{"formula": "normal Al-O bond in the near-interface region of Al2SiO5 on GaN(0001)", "case": "1.4 Å into the amorphous Al2SiO5 from interface 1, the Ga face, (0001), of GaN against Al2SiO5, total charge 0, reaction: among the atoms of Al-O + HF, a step that breaks O-H, O-Al, O-Al, Al-F, Al-O and Al-F and forms O-H, Al-O, Al-F and Al-O", "xc": "HISS", "remark": "one path at one site in one model; a more direct path may be much lower; an end point may not be fully relaxed; more than one step, with one saddle converged; not checked against measurements", "energy of the transition state relative to the neutral site alone and HF in the gas [eV]": 1.54}
{"formula": "a regular In-O bond near the interface of Al2O3 on cation-terminated In0.5Ga0.5As(001)", "case": "0.5 Å into the amorphous Al2O3 from interface 1, the upper cation-terminated (001) face of In0.5Ga0.5As against Al2O3, total charge 0, reaction: among the atoms of In-O + HF, a step that breaks In-O and F-H and forms O-H", "xc": "HSE06", "remark": "one path at one site in one model; a more direct path may be much lower; not checked against measurements", "energy of the transition state relative to the neutral site alone and HF in the gas [eV]": 0.76}